{"formula": "InGaZnO4 in the amorphous state", "case": "one Ne atom, guest in the most stable position of one cell, its centre 2.09 Å from the nearest atom of the empty glass, nearest guest–host pair Ne–O at 2.42 Å", "xc": "r²SCAN+rVV10", "remark": "not checked against measurements; a learned potential made the glass", "solution energy E_sol (gas-phase reference, negative = bound) [eV]": 0.47, "ZPE correction to E_sol [eV]": 0.03}
{"formula": "MgO", "sg": "Fm-3m", "case": "Ni on Mg's site, charge -1, spin 1/2, about D2h symmetry, nucleus: Ni with 6 O at 2.15 to 2.26 Å, part of the defect and with the most spin", "xc": "PBEsol on HSE06 geometries", "remark": "transition-metal guests' couplings missed their lab check; not a gapped ground state in this method; much of the isotropic part may be the PAW potential's error; the orbital term is left out, and may be large", "Fermi contact term for ⁶¹Ni [MHz]": 64.4}
{"formula": "halite-structure MgO with 2 Sc on the Mg sublattice and 2 N on the O sublattice, 16 formula units per cell", "case": "lowest arrangement found, stress-free, space group Fmmm, pseudocubic axes a ≤ b ≤ c", "xc": "DFT (LDA)", "remark": "not checked against measurements", "lattice parameter a [Å]": 4.205, "cell parameter along the b axis [Å]": 4.219, "c-axis length [Å]": 4.219, "volume per f.u. [Å3]": 18.71, "max. cell-angle deviation from 90° [°]": 0.2}
{"formula": "amorphous oxide with a metal composition of In:Ga:Zn = 5:1:6", "case": "O atom (neighbours Ga at 1.87 Å (which has 4 O), Zn at 2.01 Å (4 O), Zn at 2.01 Å (3 O), Zn at 2.02 Å (4 O); 2.73 Å from the defect) at interstitial H (charge -1; as H on metal; nearest metals Zn at 1.6 Å, In at 2.6 Å, Zn at 2.7 Å, Ga at 3.1 Å and Zn at 3.1 Å)", "xc": "HSE06 on r²SCAN geometries", "remark": "such values missed their lab check; a learned potential made the glass; usually not the lowest form at this charge; includes a lasting rearrangement of the glass", "¹⁷O quadrupole coupling constant (C_Q) [MHz]": -3.32, "asymmetry parameter of the nuclear quadrupole interaction": 0.50}
{"formula": "Si-terminated ZrSi2(021) surface with one Si atom at 0.4 Å depth replaced by As", "case": "setting with b > a > c", "xc": "r²SCAN+rVV10 on rescaled rev-vdW-DF2 geometries", "remark": "the same calculation in rev-vdW-DF2 missed its lab check on pure metals", "As-on-Si defect formation energy E_f (chemical potentials: gas-phase AsH3 − 3/2 H2 for As, elemental solid for Si) [eV]": -1.88, "energy of the impurity at this site relative to the same kind of site 5.3 Å deep (negative means more stable here) [eV]": -1.00}
{"formula": "amorphous In-Ga oxide (In:Ga = 1:5)", "case": "Ga atom (bonded to 6 O; 3.27 Å from the defect) at an O vacancy holding two H (charge 0; as two H on metals; the missing O was bonded to 1 In and 2 Ga; nearest metals Ga at 2.0 Å, In at 2.0 Å, Ga at 2.4 Å, Ga at 3.0 Å and Ga at 3.2 Å)", "xc": "DFT-r2SCAN", "remark": "such values missed their lab check; a learned potential made the glass", "⁷¹Ga QCC (C_Q) [MHz]": -17.6, "asymmetry parameter of the nuclear quadrupole interaction": 0.50}
{"formula": "OH-covered monoclinic HfO2(-111) (2.3 terminal OH nm⁻², 2.3 bridging OH nm⁻²)", "case": "band of the antisymmetric deformation of CH3 bonded to C (4 modes per cell) at the reacting site after the step O-H* + GaEt3 → O-GaEt2* + C2H6, 1.3 nm² surface cell", "xc": "rev-vdW-DF2", "remark": "such values missed their lab check in r2SCAN+rVV10; the product may have lower forms", "intensity-weighted mean harmonic frequency [cm^-1]": 1438}
{"formula": "GaN(0001), with OH on three in four of the top Ga atoms and H2O on the rest", "case": "C atom (in C5HF6O2, which has no bond to the surface; bonded to 3 F and C; one of 2 alike) of reacted hexafluoroacetylacetone (enol) (split into C5HF6O2 (with no bond to the surface) and H (on O)), coverage 0.95 per nm²", "xc": "r²SCAN on r²SCAN+rVV10 geometries", "remark": "the slab has an unscreened polarization field; the surface is metastable, as it has a lower form; other products may be lower", "Bader charge on C in the ground state [e]": 1.83, "QTAIM charge of C in the presence of the core hole, including the hole's charge [e]": 0.89, "Bader electrons gained by the adsorbate upon core-hole creation (overestimates the charge transfer)": 0.07, "initial-state C 1s CLS range over like atoms (max − min) [eV]": 0.10}
{"formula": "hydroxylated bixbyite Y2O3(111), with 3.1 bridging OH per nm²", "case": "band of the skeletal bend at Mo bonded to Cl and three O (mixed with the skeletal bend at Y bonded to six O; Y-O stretch of O bonded to Mo and Y; 2 modes per cell) at the reacting site after the step O-H* + MoO2Cl2 → O-MoO2Cl* + HCl, 1.9 nm² cell", "xc": "rev-vdW-DF2", "remark": "not checked against measurements; the product may have lower forms", "surface-normal component of the infrared intensity per cell [km/mol]": 1.2}
{"formula": "hydroxylated α-cristobalite SiO2(101) (single silanols, 4.9 OH/nm²)", "case": "C atom (in a molecule with no bond to the surface; bonded to H, 2 C and Mo; one of 12 alike) of intact adsorbed Mo(C6H6)2, areal coverage of 0.61 per square nanometer", "xc": "r²SCAN on r²SCAN+rVV10 geometries", "Bader charge on C in the ground state [e]": -0.11, "QTAIM charge of C in the presence of the core hole, including the hole's charge [e]": -1.25, "Bader electrons gained by the adsorbate upon core-hole creation (overestimates the charge transfer)": 0.05, "initial-state C 1s CLS range over like atoms (max − min) [eV]": 0.14}
{"formula": "uncovered (110) face of molybdenum", "case": "band of the antisymmetric C-H stretch of CH3 bonded to C (one mode per cell) at the reacting site before the step Et* → CH2=CH2* + H* (earlier: Et is adsorbed alone), 1.1 nm² surface cell", "xc": "r²SCAN+rVV10", "remark": "not checked against measurements", "surface-normal component of the infrared intensity per cell [km/mol]": 0.0}
{"formula": "amorphous gallium zinc oxide with an atomic Ga:Zn ratio of 1:5", "case": "O atom (bonded to 4 Zn at 1.90 to 2.03 Å), quenched, defect-free, sample ID 4", "xc": "DFT-r2SCAN", "remark": "such values missed their lab check; a learned potential made the glass", "¹⁷O quadrupole coupling constant (C_Q) [MHz]": 2.34, "asymmetry parameter of the nuclear quadrupole interaction": 0.38}
{"formula": "decomposition of adsorbed CHCHCHCHCCH to adsorbed CHCHCH and adsorbed CHCCH on Hf/N-terminated HfN(100)", "xc": "rev-vdW-DF2", "remark": "not checked against measurements", "reaction energy relative to isolated adsorbed species, without coadsorbate interactions [eV]": 0.54}
{"formula": "ordered Mg0.125Zn0.875Se", "sg": "No. 216", "case": "Pd-for-Mg substitution (Pd(Mg)), chemically ordered alloy, elemental reservoirs (Δμi = 0 for all species)", "xc": "DFT-HSE06", "remark": "a hybrid suits this metal reservoir poorly; not checked against measurements", "defect formation enthalpy with the Fermi energy at midgap [eV]": 3.32, "stable charge state q at midgap EF [e]": 0.00, "E_f(q = +1, EF = E_VBM) [eV]": 2.86, "E_f(q = 0, EF = E_VBM) [eV]": 3.32, "E_f(q = -1, EF = E_VBM) [eV]": 4.71}
{"formula": "surface reaction CO2_ads → CO_ads + O_ads on Ir(211) with 9.1 × 10¹⁴ cm⁻² of preadsorbed O", "case": "supercell area of 1.09 nm²", "xc": "r²SCAN+rVV10//rev-vdW-DF2", "remark": "not checked against measurements; the layer rearranges into a higher form than its reference, and a lower one may exist; the layer has a lower arrangement that the search missed; the search may have missed a lower arrangement of the layer", "reaction energy relative to isolated adsorbed species, without coadsorbate interactions [eV]": 0.17}
{"formula": "cubic indium(III) oxide", "case": "N-for-O substitution (N(O)), q = -1, defect density 1×10²⁰ cm⁻³, RTA at 300 K, without phonon-carrier scattering", "xc": "HSE06 (partly with r²SCAN force constants) + T-matrix and Boltzmann transport", "remark": "the same calculation in r2SCAN missed its lab check on dopants that give free carriers; the defect's scattering is probably a little low", "upper cutoff frequency for 50% of the cumulative phonon thermal conductivity [THz]": 1.6, "phonon MFP Λ at κ_cum/κL = 50% [nm]": 130}
{"formula": "adsorbate-free Si0.5Ge0.5(100) with p(2×2) dimer buckling", "case": "one impact of a neutral 50 eV Ar atom, incidence at 55° to the normal, projectile path 1.65 Å from Ge at the surface top and 1.99 Å from Ge 1.5 Å under the surface top, 0 K slab, depths from the highest atom of the host, negative above it", "xc": "r²SCAN molecular dynamics", "remark": "one trajectory, not a mean", "distance between the projectile and the closest atom at time 121.2 fs [Å]": 4.32}
{"formula": "pristine am-Al2O3 surface", "case": "surface Al atom (bonded to 3 O, and to C of the adsorbate; 0.1 Å below the adsorbate-free surface's top heavy atom) beside reacted InMe3 (split into C2H6In (on O) and CH3 (on Al)), areal coverage of 0.90 per square nanometer", "xc": "HSE06 ΔSCF on r²SCAN+rVV10 geometries", "remark": "its lab check passed, but had no case like this; one small patch, and a learned potential made the glass; other products may be lower", "Al 2p3/2 binding energy shift relative to the substrate peak [eV]": -0.93}
{"formula": "amorphous oxide with a metal composition of In:Ga:Zn = 2:1:1", "case": "O atom (bonded to 3 In and 1 Ga at 1.89 to 2.48 Å), quenched, defect-free, sample ID 8", "xc": "DFT-r2SCAN", "remark": "such values missed their lab check; a learned potential made the glass", "¹⁷O quadrupole coupling constant (C_Q) [MHz]": -3.71, "asymmetry parameter of the nuclear quadrupole interaction": 0.47}
{"formula": "H/Ge(110) surface, H-covered everywhere but the reaction site", "case": "reaction C2H4(g) → C2H4* (addition to dangling bonds; one C atom bonds to each site) at two top atoms that face each other across a trough (bare Ge and bare Ge), 1.36 nm² supercell", "xc": "transition-state theory on r²SCAN+rVV10", "remark": "this method missed its lab check on barriers", "log₁₀ of the rate of crossing the barrier from the gas, per free site, in s⁻¹, at p = 1 Torr and T = 300 °C": 4.3, "log₁₀ of the rate of crossing the barrier from the gas, per free site, in s⁻¹, at p = 1 Torr and T = 400 °C": 4.0, "log₁₀ of the rate of crossing the barrier from the gas, per free site, in s⁻¹, at p = 1 Torr and T = 500 °C": 3.7, "log10 of the surface reaction rate constant in s⁻¹, starting from the adsorbed state, at 300 °C": 11.1, "log10 of the surface reaction rate constant in s⁻¹, starting from the adsorbed state, at 400 °C": 11.3, "log10 of the surface reaction rate constant in s⁻¹, starting from the adsorbed state, at 500 °C": 11.5}
{"formula": "Nb_4 on clean β-Mo2N(001)", "case": "prior to any reaction with the substrate", "xc": "DFT-PBEsol", "remark": "the same calculation in r2SCAN+rVV10 missed its lab check", "energy of the non-flat (heaped or upright) geometry referenced to the flat-lying geometry [eV]": 2.36}
{"formula": "Hf on W's site beside O on Se's site in free-standing monolayer 2H-WSe2", "xc": "r²SCAN+rVV10", "remark": "a lower bound, as the guest's own compounds aren't counted; not checked against measurements", "formation energy of the uncharged defect under tungsten-rich conditions, with hafnium from hexagonal close-packed hafnium and oxygen from O2 gas [eV]": -4.07, "formation energy of the uncharged defect under selenium-rich conditions, with hafnium from hexagonal close-packed hafnium and oxygen from O2 gas [eV]": -4.88}
{"formula": "Ru (ruthenium)", "sg": "No. 225", "case": "compression ∥ [110], all other σij = 0", "xc": "DFT-r2SCAN", "transverse strain ε_[001] under an applied compressive strain of 0.8% [%]": 0.4, "transverse strain ε_[001] under an applied compressive strain of 2% [%]": 1.0, "transverse strain ε_[001] under an applied compressive strain of 4% [%]": 2.2, "transverse strain ε_[001] under an applied compressive strain of 6% [%]": 3.3}
{"formula": "amorphous oxide with a metal composition of In:Ga:Zn = 3:1:1", "case": "In atom (bonded to 6 O; 2.60 Å from the defect) at interstitial H (charge -1; as a hydroxyl; nearest metals Ga at 2.4 Å, Zn at 2.5 Å, In at 2.6 Å, In at 2.8 Å and In at 2.9 Å)", "xc": "DFT-r2SCAN", "remark": "not checked against measurements; a learned potential made the glass; it may ionize in a larger cell; metals trap two of the electrons, and in HSE06 such forms are almost never as stable as charge +1; includes a lasting rearrangement of the glass; without the cell's charged background, about 0.2 eV higher per unit of positive charge; with the core hole its sign may differ", "initial-state indium 1s core-electron binding energy minus its mean value in the film without defects [eV]": -0.10, "initial-state chemical shift of the In 1s XPS binding energy from the same atom's defect-free value [eV]": 0.35}
{"formula": "amorphous oxide with a metal composition of In:Ga:Zn = 5:1:3", "case": "metal atom (of those within 4 Å) whose 1s level changes most at an O vacancy (charge +2)", "xc": "HSE06 ΔSCF on r²SCAN geometries", "remark": "not checked against measurements; a learned potential made the glass; without the cell's charged background, about 0.2 eV higher per unit of positive charge; most sites include a lasting rearrangement of the glass", "average Zn 2p binding energy shift for 13 sites occupied by Zn, with respect to the Zn average in the defect-free film [eV]": 0.48, "Zn 2p BE shift vs. the defect-free film's Zn mean (lowest of 13 Zn sites) [eV]": -0.63, "Zn 2p BE shift vs. the defect-free film's Zn mean (highest of 13 sites occupied by Zn) [eV]": 1.30, "avg. ΔBE(Zn 2p) (6 sites bonded to 3 O, vs. mean Zn BE of the defect-free film) [eV]": 0.94, "avg. ΔBE(Zn 2p) (6 sites bonded to 4 O, vs. mean Zn BE of the defect-free film) [eV]": 0.11}
{"formula": "the gas-phase reaction HfCp2Cl2 + cyclo[OSiH2OSiH2] → Hf(OSiH2OSiH2(cyclo[CHCHCHCHCH]))CpCl2", "case": "second reactant: a molecular model of a siloxane ring of two Si; surface modeled: silica", "xc": "ωB97M-V//ωB97X-D3(BJ)", "remark": "not checked against measurements", "H(products) − H(reactants) at 298 K [kJ mol⁻¹]": -69.4, "Gibbs free energy change for the reaction at 100 °C and 1 bar [kJ mol⁻¹]": -15.2, "Gibbs free energy change for the reaction at 200 °C and 1 bar [kJ mol⁻¹]": 1.2, "Gibbs free energy change for the reaction at 300 °C and 1 bar [kJ mol⁻¹]": 17.7, "Gibbs free energy change for the reaction at 400 °C and 1 bar [kJ mol⁻¹]": 34.3}
{"formula": "bare hexagonal La2O3(0001)", "case": "reaction LaCl3(NH3)* + 3 H* (on O) → La vacancy holding 3 H + LaCl3(NH3)(g) at a top La atom (originally bonded to 6 O), 1.20 nm² cell", "xc": "ωB97M-V//r²SCAN+rVV10", "remark": "not checked against measurements; a state may be metastable; the last uptake includes an O atom's return to its site", "etch product desorption energy [eV]": 4.84}
{"formula": "an O vacancy with added H and F near the interface of amorphous SiO2 on amorphous InGaZnO4", "case": "1.2 Å into the amorphous InGaZnO4 from interface 2", "xc": "HISS", "remark": "one site in one model; the glass itself may hold the carrier; the same calculation in HSE06 missed its lab check", "(+2/0) charge transition level above the VBM of amorphous InGaZnO4 [eV]": 3.32}
{"formula": "all-amorphous Al2O3-on-InGaZn4O7 stack", "case": "O atom (bonded to 3 Al at 1.78 to 1.85 Å; 5.7 Å from the defect's centre; 2.4 Å into the amorphous Al2O3 from the interface) at interstitial O (charge -2; 0.3 Å into the amorphous Al2O3 from the interface) in a stack", "xc": "PBEsol ΔSCF on HSE06 geometries", "remark": "atoms' shifts narrowly missed their lab check; one small model of the interface; includes a wider rearrangement of the stack; atoms move off their sites", "O 1s BE shift (reference: mean peak position inside the amorphous Al2O3, defect absent) [eV]": -0.68, "ΔE_init(O 1s) relative to the mean binding energy inside defect-free a-Al2O3 [eV]": -0.73, "final-state contribution to the O 1s core-level shift relative to the mean line inside defect-free amorphous Al2O3 [eV]": 0.05}
{"formula": "Ga2O3 in the amorphous state", "case": "O atom (bonded to 3 Ga; 2.55 Å from the defect) at an O vacancy holding one H (charge -1; as H on metal; the missing O was bonded to 3 Ga; nearest metals Ga at 1.4 Å, Ga at 1.7 Å, Ga at 2.1 Å, Ga at 3.1 Å and Ga at 3.5 Å)", "xc": "DFT-r2SCAN", "remark": "such values missed their lab check; a learned potential made the glass; metals trap two of the electrons", "¹⁷O quadrupole coupling constant (C_Q) [MHz]": 5.15, "asymmetry parameter of the nuclear quadrupole interaction": 0.37}
{"formula": "GaAs (gallium arsenide)", "case": "defect pair of a Mg-for-Ga substitution and an O-for-As substitution (Mg(Ga)–O(As)), charge -2, Cs symmetry, local vibrational mode: the 2nd highest of 3, shared by the defect's O and Mg", "xc": "DFT-r2SCAN", "Δω_harm (¹⁶O → ¹⁸O at the defect O) [cm^-1]": -20.9, "change in harmonic vibrational wavenumber when magnesium-26 replaces magnesium-24 in the defect center [cm^-1]": -3.9}
{"formula": "3C-SiC", "sg": "F-43m", "case": "W on Si's site, neutral, 2 unpaired electrons, 1e20 defects/cm³, 300 K, relaxation-time approximation", "xc": "HSE06 (partly with r²SCAN force constants) + T-matrix and Boltzmann transport", "remark": "the same calculation in r2SCAN missed its lab check; leaves out scattering by the defect's spin or reorientation; from a small supercell, whose images affect the defect strongly", "upper cutoff frequency for 50% of the cumulative phonon thermal conductivity [THz]": 6.4, "phonon MFP Λ at κ_cum/κL = 50% [nm]": 110}